DFT results

With PBEsol on r2SCAN geometries, we obtain for Li on Ru's site in amorphous Ru50Zr50 (mean over sites) (remark: the same calculation in r2SCAN missed its lab check; a learned potential made the glass; some hops end in hardly any well; sites were chosen for an easy hop of the host's atom) a ΔQ relative to Ru self-diffusion (ΔE_m − E_b, vacancy mechanism, E_b > 0 for attraction) of -0.32 eV.